Simulation summary

We ran HSE06 + transition-state theory with r²SCAN prefactors on amorphous indium tin zinc oxide (In:Sn:Zn = 1:1:1 in atomic ratio) with interstitial hydrogen (150-atom sample no. 6) (remark: a learned potential made the glass; the activation energy is too high, to judge by measurements on In-Ga-Zn oxides) and found that its E_a of defect diffusion in charge state +1, 100–400 °C is 1.38 eV and its common logarithm of the pre-exponential diffusion constant D₀ in cm² s⁻¹, charge state +1, 100 to 400 °C is -1.2.

When interstitial H in amorphous In2O3 (in cells of 150 atoms) (150-atom sample no. 6) is calculated with r²SCAN + transition-state theory (remark: a learned potential made the glass; the activation energy is too high, to judge by measurements on In-Ga-Zn oxides), the E_a of defect diffusion in charge state +1, 100–400 °C is 1.45 eV and the common logarithm of the pre-exponential diffusion constant D₀ in cm² s⁻¹, charge state +1, 100 to 400 °C is -0.8.